Q: What does ωB97X-D3(BJ) give for gaseous SiHBr2I⁺ (doublet, cation of: dibromoiodosilane)?
A: The Hirshfeld charge on the Si atom is 0.35 e, the Hirshfeld charge on the H atom is 0.00 e, the least positive Hirshfeld charge on one Br atom is 0.09 e, the most positive Hirshfeld charge on one Br atom is 0.15 e, the Hirshfeld charge on the I atom is 0.41 e and the Hirshfeld spin population on the Si atom is 0.01.

Task: estimate the r²SCAN result for the H-H pair (H_i–H_i) in CuAu-I ordered InGaAs2 (In and Ga in alternate (001) planes (the real alloy is mostly random), charge 0) (remark: such values missed their lab check, which had only other elements; one k-point can split like atoms by about 0.3 eV).
Answer: initial-state In 3d binding-energy shift from the perfect crystal (mean over 2 atoms 2.9 Å from the defect's centre) 0.04 eV, initial-state In 3d binding-energy shift from the perfect crystal (mean over 2 atoms 3.0 Å from the defect's centre) 0.03 eV, initial-state Ga 2p binding-energy shift from the perfect crystal (mean over 2 atoms 3.0 Å from the defect's centre) 0.07 eV and initial-state Ga 2p binding-energy shift from the perfect crystal (mean over 4 atoms 5.1 Å from the defect's centre) -0.07 eV

Q: What does transition-state theory on rev-vdW-DF2//r2SCAN+rVV10 give for the reaction [C6H5N]H* + Hf(NMe2)4 → [C6H5N]Hf(NMe2)3* + HNMe2 (Hf(NMe2)4 = tetrakis(dimethylamido)hafnium) at a full inhibitor layer of aniline (bound by aniline + OH* → C6H6N* + H2O; 2.3 per nm²), less one molecule per cell, on hydroxylated m-ZrO2(-111) with 4.5 × 10¹⁴ bridging OH/cm² (1.33 nm² cell, gas at 10 Pa) (remark: not checked against measurements; from a constrained structure, not a true saddle; the top may be a constrained point on the way into the layer; with estimated vibrations)?
A: The log10 of the rate constant of the reaction from the adsorbed state in s⁻¹ (250 °C) is 4.9.

Task: estimate the r2SCAN+rVV10 result for HCHO(ads) on bare α-phase Al2O3(0001) (coverage 0.73 per nm², intact).
Answer: deformation energy of the surface 1.17 eV, deformation energy of the adsorbate 1.36 eV, interaction energy of the deformed adsorbate and surface -4.25 eV, nonlocal dispersion term of the adsorption energy -0.18 eV, zero-point energy change on adsorption 0.18 eV and highest harmonic wavenumber of the adsorbate 3099 cm-1

Q: What does r2SCAN+rVV10 give for regular Si-O bond near the a-ZrO2/a-SiO2 interface (1.4 Å into the amorphous SiO2 from interface 1, total charge 0, reaction: Si-O + H2 → Si-H + H-O) (remark: one path at one site in one model; the products have a lower arrangement; not checked against measurements)?
A: The energy of the final state relative to the neutral site alone and H2 in the gas is 2.84 eV.

Q: What does r2SCAN ΔSCF on r2SCAN+rVV10 geometries give for a Si atom (in SiH3; bonded to 3 H, and to O of the surface) of reacted SiH4 (split into SiH3 (on O) and H (on Si)) on dried amorphous SiO2, with strained, exposed Si and 1.4 free OH per nm² (coverage 0.69 per nm²) (remark: its lab check passed, but had no case like this; one small patch, and a learned potential made the glass; the surface is metastable, as it has a lower form; other products may be lower)?
A: The core-level Si 2p3/2 binding energy (from the vacuum level of the adsorbate-free surface, calibrated to one measured line) is 107.71 eV, the core-level Si 2p3/2 binding-energy shift (relative to the substrate's own line) is -1.10 eV, the initial-state part of the Si 2p3/2 shift (relative to the substrate's own line) is -1.13 eV and the final-state (screening) part of the Si 2p3/2 shift (relative to the substrate's own line) is 0.03 eV.

Q: What does PBEsol on rescaled r2SCAN geometries give for a freestanding 0.71 nm (100) film of CoSi2 [Fm-3m] (5 atomic layers, both faces Si-terminated, with 7.1 O atoms/nm² adsorbed in an ordered layer on the top face, 300 K, current along [001]) (remark: not checked against measurements)?
A: The ballistic conductance per width (Fermi level shifted by -0.2 eV) is 6.38 G₀/nm, the ballistic conductance per width (Fermi level shifted by -0.1 eV) is 6.34 G₀/nm, the ballistic conductance per width (Fermi level shifted by +0.1 eV) is 5.82 G₀/nm and the ballistic conductance per width (Fermi level shifted by +0.2 eV) is 5.76 G₀/nm.

Task: estimate the HSE06 result for wurtzite-type AlN with gallium substituted on 8.33% and gadolinium on 8.33% of the cation sites (stress-free, one quasi-random Al40Ga4Gd4N48 cell) (remark: this method missed its lab check; 4f levels left out).
Answer: calculated band gap (counting any defect levels) 4.53 eV

Task: estimate the ωB97M-V/SMD//B3LYP-D4 result for the first transition state in the aqueous cleavage of the Si-O bond of Si(OH)3-OSiH3 (a cluster model of SiO2) by two HF (3 further explicit waters, etchant at 1 mol/L, its parts already together, associative path; at this point: Si-F forms and H transfer).
Answer: Si-O Wiberg bond order (bond to the leaving group) 0.62, intrinsic atomic orbital charge on the central Si 1.91 e, intrinsic atomic orbital charge on the leaving O -1.02 e and Si-F Wiberg bond order (forming bond) 0.23

Q: What does PW6B95-D3(BJ)//ωB97X-D3(BJ) give for the formation of NiH(CH3)(CO)3 from Ni(CO)3 and CH4 by gas-phase oxidative addition (remark: the same calculation in ωB97M-V missed its lab check on activation energies; a far lower saddle may exist)?
A: The activation enthalpy at 298 K (from separated reactants, singlet path) is 226.7 kJ/mol.

Q: What does r²SCAN give for a Ga atom (bonded to 6 O; 3.62 Å from the defect) at interstitial H (charge +1; as a hydroxyl; nearest metals In at 2.5 Å, In at 2.7 Å, In at 2.7 Å, In at 2.7 Å and Zn at 2.7 Å) in amorphous indium gallium zinc oxide with an atomic ratio of In:Ga:Zn = 2:2:1 (remark: such values missed their lab check; a learned potential made the glass; includes a lasting rearrangement of the glass)?
A: The quadrupole coupling C_Q of ⁷¹Ga is -9.2 MHz and the field-gradient asymmetry η is 0.33.

Q: What does PBEsol + non-self-consistent spin-orbit coupling on rescaled r2SCAN geometries give for a freestanding 0.69 nm (11-20) film of Os [P6_3/mmc] (5 atomic layers, 300 K, current along [0001]) (remark: not checked against measurements)?
A: The ballistic conductance per width is 9.60 G₀/nm, the ballistic conductance per cross-sectional area is 1.09 ×10¹⁵ S/m², the ratio to the bulk's ballistic conductance per area is 0.782 and the ratio to the bulk's conductivity (at the same constant relaxation time) is 0.343.

Q: What does harmonic transition-state theory on optB88-vdW//rev-vdW-DF2 give for the reaction Mo((CH3)3CN)2(N(CH3)2)2* + O* → Mo(CH3C(CH2)(CH3)N)((CH3)3CN)(N(CH3)2)2* + OH* on Mo(110) (remark: the same calculation in rev-vdW-DF2 missed its lab check on barriers)?
A: The log10 of the forward rate constant in s⁻¹ (200 °C, per site at unit coverages) is -3.1, the log10 of the forward rate constant in s⁻¹ (300 °C, per site at unit coverages) is -0.3, the log10 of the forward rate constant in s⁻¹ (400 °C, per site at unit coverages) is 1.6 and the log10 of the backward rate constant in s⁻¹ (300 °C, per site at unit coverages) is 6.8.

Task: estimate the r2SCAN with HSE06 band edges result for a C atom occupying a Ti lattice site (C_Ti) in tetragonal PbTiO3 (in the growth that favours it most, with chemical potentials relative to the elements of -2.63 eV for C and -7.92 eV for Ti) (remark: not checked against measurements).
Answer: formation energy with Fermi level at valence band top (charge +2) 1.45 eV, formation energy with Fermi level at valence band top (charge +1) 1.86 eV, formation energy with Fermi level at valence band top (charge 0) 1.67 eV, formation energy with Fermi level at valence band top (charge -1) 5.55 eV, formation energy with Fermi level at valence band top (charge -2) 7.89 eV and formation energy with Fermi level in mid gap 1.67 eV

Q: What does scalar-relativistic CCSD(T) give for a single gas-phase pair of neutral H and C atoms (lowest electronic state found, head-on collision, by centre-of-mass energy) (remark: not checked against measurements)?
A: The distance of closest approach (at 1 eV) is 0.745 Å, the distance of closest approach (at 3 eV) is 0.698 Å, the distance of closest approach (at 10 eV) is 0.594 Å, the distance of closest approach (at 30 eV) is 0.456 Å, the distance of closest approach (at 100 eV) is 0.2848 Å and the distance of closest approach (at 300 eV) is 0.1495 Å.

Q: What does r²SCAN give for an O atom (bonded to 1 In, 1 Ga and 1 Zn; 2.77 Å from the defect) at an O vacancy holding one H (charge +1; as H on metal; the missing O was bonded to 1 Ga and 2 Zn; nearest metals Ga at 1.7 Å, Zn at 2.2 Å, Zn at 2.3 Å, Ga at 3.2 Å and Ga at 3.4 Å) in am-InGaZnO4 (remark: not checked against measurements; a learned potential made the glass; without the cell's charged background, about 0.2 eV higher per unit of positive charge; with the core hole its sign may differ)?
A: The initial-state O 1s binding-energy shift (relative to its element's mean in the defect-free film) is -0.04 eV and the initial-state O 1s binding-energy shift (relative to the same atom without the defect) is 0.30 eV.

Q: What does optB88-vdW//rev-vdW-DF2 give for the loss of one O atom from adsorbed CNC(CH3)NCHO to the Ir(111) surface, leaving CHNC(CH3)NC* and O* (remark: the same calculation in rev-vdW-DF2 missed its lab check)?
A: The activation barrier from the adsorbed reactant is 1.08 eV.

Task: estimate the r2SCAN-D4/SMD//B3LYP-D4 with 12 explicit outer waters result for the aqueous equilibrium [Cu(H2O)4]⁺ + S2O3²⁻ ⇌ [Cu(S2O3)(H2O)3]⁻ + H2O (ligand, in any protonation state: thiosulfate) (remark: the same calculation in ωB97M-V/SMD missed its lab check; the method's mean absolute error on like measurements is 1.9 log units).
Answer: log10 of the binding constant at 25 °C 13.7

Q: What does RPBE + harmonic transition-state theory on rescaled r2SCAN geometries and vibrations give for Cl migration by the interstitial mechanism in RuSi [Pm-3m] (under 1 bar of Cl2, as if the solution stayed dilute and no compound formed) (remark: not checked against measurements; the small cell strains the interstitial, raising its energy; the small cell strains the saddle, raising its energy)?
A: The log10 of the permeability in atoms/(m s) (100 °C) is -107.0, the log10 of the permeability in atoms/(m s) (400 °C) is -51.5 and the log10 of the permeability in atoms/(m s) (800 °C) is -25.6.

Q: What does scalar-relativistic r2SCAN give for a single gas-phase pair of neutral Pd and Ag atoms (lowest electronic state found, spin-unrestricted)?
A: The expectation value of S² (1.4 Å apart) is 0.76, the expectation value of S² (1.5 Å apart) is 0.75, the expectation value of S² (1.6 Å apart) is 0.75, the expectation value of S² (1.8 Å apart) is 0.75, the expectation value of S² (2 Å apart) is 0.76 and the expectation value of S² (2.2 Å apart) is 0.75.

Q: What does ωB97X-D3(BJ) give for gaseous ZnEt(OH) (name: ethyl(hydroxo)zinc)?
A: The Hirshfeld charge on the Zn atom is 0.54 e, the Hirshfeld charge on the ethyl ligand is -0.20 e and the Hirshfeld charge on the hydroxo ligand is -0.34 e.

Task: estimate the LAK on r2SCAN geometries result for an O atom (neighbours Zn at 2.00 Å (which has 5 O), Zn at 2.00 Å (4 O), Zn at 2.07 Å (4 O), In at 2.12 Å (3 O); 4.07 Å from the defect) at an O vacancy holding one H (charge 0; as H on metal; the missing O was bonded to 2 In and 2 Zn; nearest metals Zn at 1.9 Å, Zn at 2.1 Å, In at 2.1 Å, In at 2.3 Å and In at 3.7 Å) in amorphous indium gallium zinc oxide with an atomic ratio of In:Ga:Zn = 5:1:6 (remark: a learned potential made the glass; this form is never the stable one in HSE06).
Answer: net s spin on the atom (in its PAW sphere) 0.003 electrons and net p spin on the atom (in its PAW sphere) 0.072 electrons

Task: estimate the harmonic transition-state theory on rev-vdW-DF2 result for the reaction cyclo[CCCH2CH2CHCHCHCH2]* → cyclo[CCCH2CHCHCHCHCH2]* + H* on Al/Ir-terminated IrAl(110) (remark: this method missed its lab check on barriers).
Answer: log10 of the forward rate constant in s⁻¹ (200 °C) 6.0, log10 of the forward rate constant in s⁻¹ (300 °C) 7.3, log10 of the forward rate constant in s⁻¹ (400 °C) 8.2 and log10 of the backward rate constant in s⁻¹ (300 °C, per site at unit coverages) 1.3

Task: estimate the r2SCAN ΔSCF on r2SCAN+rVV10 geometries result for a Cl atom (bonded to 3 Ru of the surface) of the adsorbed product of the step TiCl4 → TiCl3* + Cl* on bare Ru(0001) (coverage 0.99 per nm²) (remark: its lab check passed, but had no case like this; the product may have lower forms).
Answer: core-level Cl 2p3/2 binding energy (from the Fermi level, calibrated to one measured line) 198.92 eV

Q: What does ωB97M-V//ωB97X-D3(BJ) give for the gas-phase dissociation RhF6 → RhF5 + F (remark: not checked against measurements; far from the other functionals)?
A: The bond dissociation energy at 0 K is 1.60 eV.

Q: What does ωB97M-V//ωB97X-D3(BJ) give for gaseous TaF5(NCMe) (name: (acetonitrile)pentafluorotantalum)?
A: The share of the extra electron's orbital in the relaxed anion that lies outside the free atoms' occupied shells is 6 % and the root-mean-square radius of the extra electron's orbital in the relaxed anion is 1.9 Å.

Task: estimate the ωB97M-V/SMD//B3LYP-D4 result for the intermediate in the aqueous cleavage of the Si-Si bond of Si(SiH3)(OH)2-SiH3 (a cluster model of silicon) by water (helped by H3PO4) (3 further explicit waters, etchant at 1 mol/L, direct path with no adduct; at this point: with the bond broken and a new group on the center).
Answer: intrinsic atomic orbital charge on the central Si 1.53 e and intrinsic atomic orbital charge on the leaving Si -0.21 e

Q: What does optB88-vdW//r2SCAN+rVV10 give for Mo(CO)6 adsorbed on a full inhibitor layer of trichloro(propyl)silane (bound by Si(nPr)Cl3 + H* → SiC3H7Cl2* + HCl; 2.6 per nm²) on amorphous Si3N4 with 4.3 NH2 and 4.3 NH per nm² (1.16 nm² cell) (remark: not checked against measurements; one patch of a glass that a learned potential made; the slab has a lower form)?
A: The molecular adsorption energy (negative if bound) is -0.81 eV.

Task: estimate the PBE0-D3(BJ) on r2SCAN+rVV10 geometries result for the reaction B-N + NH3 → B-NH2 + H-N of one molecule with one B-N bond in amorphous SiBCN with 8 at.% H (Si28B24N54C8H10 model) (at one 1.45 Å bond picked as typical, with the attacked B bonded to 2 N and 1 C, and the leaving N to 1 B and 2 Si at angles of 104° and 116° to the bond) (remark: barely checked against measurements; the glass is a bond-switching model; other bonds change too; this glass's gap and easiest reactions may be those of defects; probably about 0.2 eV too low, to judge by coupled cluster on molecules; includes the molecule's move from another atom, where it may react more easily; the attacked bond doesn't fully break).
Answer: activation barrier (from the molecule's lowest state beside the bond) 3.54 eV

Q: What does HSE06 on r2SCAN geometries give for an O atom (bonded to 2 Ga and 1 Zn; 2.99 Å from the defect) at an O vacancy holding one H (charge -1; as H on metal; the missing O was bonded to 1 Ga and 3 Zn; nearest metals Ga at 1.5 Å, Zn at 1.7 Å, Zn at 1.8 Å, Zn at 2.0 Å and Ga at 3.3 Å) in amorphous Ga-Zn-O with Ga:Zn = 1:1 (remark: such values missed their lab check; a learned potential made the glass; metals trap two of the electrons, and in HSE06 such forms are almost never as stable as charge +1)?
A: The quadrupole coupling C_Q of ¹⁷O is 4.36 MHz.

Q: What does r2SCAN+rVV10 on rev-vdW-DF2 geometries give for an ordered monolayer of the thiol C4H10S (R-SH → RS* + H*, R = butyl, H* on a surface anion) on (001) face of bare monoclinic WO3 (3.69 molecules per nm², 2 per cell) (remark: this kind of calculation missed its lab check; such changes were mostly too negative; protons moved, so the layer isn't quite the equation's product)?
A: The change in work function on coating (the step in the vacuum level, with no band bending) is -1.95 eV.

Task: estimate the RPBE//rev-vdW-DF2 result for the loss of one Cl atom from adsorbed RhCl(CO) to the Rh(211) surface, leaving Rh(CO)* and Cl* (remark: this method puts whole depositions too far uphill).
Answer: reaction energy (each species adsorbed separately) -0.28 eV